Simulation summary

At the rev-vdW-DF2 level, breakdown of BHN(CH3)2 already adsorbed on molybdenum (321) into N(CH3)2* and BH* (remark: this method missed its lab check) shows an energy barrier for the surface reaction from the adsorbed initial state of 0.88 eV. According to r2SCAN, the 11 O atoms (those within 4 Å of the defect) at an O vacancy (charge +2; the missing O was bonded to 1 Ga and 2 Zn; nearest metals Ga at 1.8 Å, Zn at 2.6 Å, Zn at 3.0 Å, Zn at 3.3 Å and Zn at 3.5 Å) in In-Ga-Zn oxide (amorphous, 1:3:6 metal atomic ratio) (remark: not checked against measurements; a learned potential made the glass; includes a lasting rearrangement of the glass; without the cell's charged background, about 0.2 eV higher per unit of positive charge) has a mean initial-state chemical shift in O 1s binding energy with respect to the same sites in the defect-free host of 0.10 eV. At the ωB97M(2)//PBE0-D3(BJ) level, the gas-phase reaction CH3C(O)CHCCH2 → CH3CO + CH2CCH (remark: not checked against measurements) shows a reaction enthalpy at 298 K of 320.0 kJ mol⁻¹. According to HSE06, hydrogen-occupied oxygen vacancy (one H) in amorphous InGaZnO4 (mean over 3 sites with 2 In + 1 Ga + 1 Zn around the site) (remark: a learned potential made the glass; not checked against measurements; in r2SCAN it would probably ionise first at some sites) has a ΔE‡ of the lowest-barrier hop from H on metal to hydroxyl, defect charge +1 of 1.23 eV and an Ea,min of a single metal-to-metal H hop, q = +1 of 1.96 eV. According to r2SCAN-D4//ωB97X-D3(BJ), the gas-phase dissociation SbOBr → SbO + Br (remark: not checked against measurements) has a BDE(0 K) of 2.98 eV. According to RPBE + defect scattering theory, a B_i center in ruthenium monosilicide (#221) (remark: not checked against measurements; may not be converged with the cell's size) has a residual resistivity per atomic percent in the dilute limit of 7.56 μΩ cm per at.%. According to r2SCAN on HSE06 geometries, a Ta_i center in 4H-silicon carbide (4H polytype, charge 0, spin 1/2, about C3v symmetry, nucleus: C with 4 Si at 1.86 to 1.88 Å, 3.72 Å from the atom with the most spin, mean of 3 alike) has a net unpaired spin inside the atomic Voronoi polyhedron of 0.006 electrons. According to HSE06 on r2SCAN geometries, a Ga atom (neighbours O at 1.83, 1.84, 1.90 and 1.91 Å; nearest metal Zn at 2.97 Å; 2.79 Å from the defect) at interstitial H (charge 0; as H on metal; nearest metals Zn at 1.8 Å, Ga at 1.9 Å, Ga at 2.8 Å, Ga at 2.8 Å and Zn at 3.1 Å) in In-Ga-Zn oxide (amorphous, 1:3:2 metal atomic ratio) (remark: a learned potential made the glass; this method's Ga and In couplings were 30 to 70% too small in two measured radicals; the isotropic part lacks core polarization; this form is never the stable one in HSE06) has an isotropic component of the ⁶⁹Ga hyperfine coupling tensor of -41.2 MHz, a smallest-magnitude principal value of the ⁶⁹Ga hyperfine tensor of -40.0 MHz, a ⁶⁹Ga HFC tensor principal value of intermediate magnitude of -40.9 MHz and a ⁶⁹Ga hyperfine principal value (largest in magnitude) of -42.7 MHz. According to HSE06, Pca2_1 HfO2:(Y,Ti) with 6.25% Y and 3.12% Ti on the cation sublattice and 1.56% charge-compensating V_O on the O sublattice (0 GPa, Hf29Y2TiO63 quasirandom supercell, single configuration) has a mean static dielectric constant at fixed strain of 22.4, a static dielectric tensor component ε11 at fixed strain, with 1 along the long axis a of 18.9, a clamped static relative permittivity along b of 22.9 and a κ along the polar axis c (static, fixed strain) of 25.3. At the r2SCAN+rVV10 level, an orthorhombic (Pca2_1) Hf0.5Zr0.5O2(001) ferroelectric capacitor with Ti-terminated TiN(111) electrodes at zero bias (8 cation planes thick, ordered alloy, rock-salt TiN strained to fit the film, abrupt single-domain model, polarization counted from cubic fluorite, with Ti in place of all the outermost cations at its top interface, polarized away from the top interface, at the interface that the polarization points toward) (remark: not checked against measurements; the film became distorted at an interface; the film reconstructed here) shows a number of contacts per unit area between film O and electrode Ti atoms of 22.7 per nm², a shortest distance from a film oxygen atom to an electrode titanium atom of 2.09 Å, a mean interfacial bond length between film O and electrode Ti of 2.18 Å, a number of contacts per unit area between film Hf and electrode Ti atoms of 12.6 per nm², a shortest distance from a film hafnium atom to an electrode titanium atom of 2.87 Å and a mean interfacial bond length between film Hf and electrode Ti of 3.27 Å. At the PBEsol level, interstitial O in a heterostructure of monoclinic ZrO2(010) between TiN(001) electrodes carrying 5.5 extra O per square nanometre (2.5 Å from the outermost atomic plane of the electrode at interface 1, 9.2×10¹³ cm⁻²) (remark: one site in one model) shows an electrons donated by the defect to the electrode (Bader) of -0.86 and a Q_Bader(O) of -1.07 e. At the harmonic transition-state theory on optB88-vdW//rev-vdW-DF2 level, the reaction CHCHCHC(C)CH* → CHCHCH* + CHCC* on Ni-terminated δ-Ni2Si(100) (axes b < a < c) (remark: the same calculation in rev-vdW-DF2 missed its lab check on barriers) shows a base-10 logarithm of the forward reaction rate constant in s⁻¹ at 200 °C of -2.9, a base-10 logarithm of the forward reaction rate constant in s⁻¹ at 300 °C of 0.0, a base-10 logarithm of the forward reaction rate constant in s⁻¹ at 400 °C of 2.0 and a log10 of the backward rate constant in site⁻¹ s⁻¹ at 300 °C and unit coverages of 2.9. According to transition-state theory on optB88-vdW//r2SCAN+rVV10, dichlorobis(cyclopentadienyl)hafnium adsorbed on a full inhibitor layer of (dimethylamino)trimethylsilane (bound by SiMe3(NMe2) + H* → SiC3H9* + C2H7N; 2.8 per nm²), less one molecule per cell, on amorphous SiO2 with 4.1 OH/nm² (cell footprint 1.45 nm²) (remark: not checked against measurements; one patch of a glass that a learned potential made; the slab has a lower form; with estimated vibrations) has an Arrhenius Ea for molecular desorption at 250 °C of 1.00 eV, a log10 of the rate constant for non-dissociative desorption in s⁻¹ at 150 °C of 5.7, a log10 of the rate constant for non-dissociative desorption in s⁻¹ at 250 °C of 8.0 and a log10 of the rate constant for non-dissociative desorption in s⁻¹ at 350 °C of 9.6. According to rev-vdW-DF2, CH2C(ads) → CH2(ads) + C(ads) on mixed-terminated (Hf/N) HfN(100) (remark: not checked against measurements; the program warned about an electronic state) has a reaction energy E_rxn, non-interacting separate adsorbates of 0.68 eV. According to r2SCAN, a Li_Ni center in CsCl-type nickel monoaluminide (remark: not checked against measurements) has a diagonal component of the isotropic elastic dipole tensor, P11 = P22 = P33 (positive for lattice expansion) of 2.8 eV. At the harmonic transition-state theory on rev-vdW-DF2 level, the surface reaction Ti(HBr)(NH)Br3_ads → Ti(NH)Br3_ads + HBr_ads at the N/Ti-terminated (100) surface of TiN (remark: this method missed its lab check on barriers; freeing the products takes more than this barrier; a reactant or product has no intact minimum) shows a base-10 logarithm of the forward reaction rate constant in s⁻¹ at 200 °C of 11.2, a base-10 logarithm of the forward reaction rate constant in s⁻¹ at 300 °C of 11.3 and a base-10 logarithm of the forward reaction rate constant in s⁻¹ at 400 °C of 11.4. According to optB88-vdW//rev-vdW-DF2, the bond scission of adsorbed CH3NHCCH2 that gives CH2CNHCH2* and H* on ruthenium (0001) (remark: the same calculation in rev-vdW-DF2 missed its lab check) has an energy barrier for the surface reaction from the adsorbed initial state of 0.80 eV. At the DD-r2SCAN level, a nearest-neighbor H_i–Ge_Si pair in silicon (N↑ − N↓ equivalent to 1 μB at q = 0 and 0 μB at q = -1, higher-lying local minimum at q = 0) (remark: one charge is never the lowest (negative U); such values missed their lab check) shows a vertical emission energy for radiative capture of an electron by the defect in charge state 0 of 0.56 eV, a vertical optical transition energy for electron ionization at q = -1 of 0.83 eV, a vertical emission energy for radiative hole capture at charge state -1 of 0.31 eV and a vertical photoionization energy for hole emission from charge state 0 of 0.59 eV. According to PBEsol on r2SCAN geometries, an extra Cs atom in organosilicate glass (SiCOH) with two methyl groups to three Si (Fermi level at mid-gap) (remark: not checked against measurements; the glass is a bond-switching model) has a stable charge state q of 1 e. At the transition-state theory on rev-vdW-DF2//r2SCAN+rVV10 level, the reaction N-H* + MoCl5 → N-MoCl4* + HCl on AlN(0001) with three NH2 and one NH3 per four surface Al atoms (cell footprint 1.00 nm², gas pressure set to 10 Pa) (remark: this method missed its lab check on sticking probabilities; a lower path may exist; a proton moves first, over the path's highest saddle; other bonds change too; the polar slab has an unscreened field) shows a common logarithm of the rate coefficient for the reverse process (per second) at 250 °C of -2.1 and a log10 of the reactive sticking coefficient at 250 °C of -4.6. According to PBEsol with spin–orbit coupling + Landauer transport, the Σ11 (554)/(-1-18)[1-10] asymmetric tilt grain boundary in bcc W (remark: the same calculation in r2SCAN missed its lab check) has a specific resistance of 2.00 fΩ m², a R̄ (incident from (554) grain) of 61.0 %, a R̄ (incident from (-1-18) grain) of 62.1 % and a Landauer G/A of 0.3083 ×10¹⁵ S/m². According to scalar-relativistic r2SCAN, an isolated pair of neutral Ba and Re atoms (lowest electronic state found, classical scattering by the repulsive part of the potential, by centre-of-mass energy) (remark: not checked against measurements) has a diffusion cross section at 100 eV of 5.65 Å², a diffusion cross section at 300 eV of 3.76 Å², a diffusion cross section at 1000 eV of 2.20 Å² and a diffusion cross section at 3000 eV of 1.24 Å². According to r2SCAN+rVV10, an O atom (in C2H7HfO3; bonded to H and Hf) of the adsorbed product of the step O-Hf(OMe)3* + H2O → O-Hf(OH)(OMe)2* + MeOH (earlier: Hf(OMe)4 monomer binds at O-H and loses OMe as MeOH) on OH-terminated m-HfO2(-111) (terminal OH: 2.3 nm⁻², bridging OH: 2.3 nm⁻²) (coverage 0.76 × 10¹⁴ cm⁻²) (remark: the product may have lower forms) has a r(O-H) of 0.95 Å, a r(O-Hf) of 1.94 Å and a Δz above the uppermost heavy atom of the adsorbate-free surface of 2.7 Å. At the r2SCAN ΔSCF on r2SCAN+rVV10 geometries level, a surface Zr atom (bonded to 7 O, and to F of the adsorbate; 1.6 Å below the adsorbate-free surface's top heavy atom) beside reacted SiF4 (split into F3Si (on O and Zr) and F (on Zr)) on ZrO2(-111) (monoclinic, clean surface) (coverage 0.75 × 10¹⁴ cm⁻²) (remark: its lab check passed, but had no case like this; other products may be lower; less sure for a transition metal in a compound) shows a Zr 3d5/2 chemical shift referenced to the substrate's own Zr 3d5/2 line of 0.26 eV, a Zr 3d5/2 core-level shift excluding final-state screening, relative to the same line of the substrate of 0.18 eV and a final-state component of the Zr 3d5/2 CLS (referenced to the substrate line) of 0.08 eV.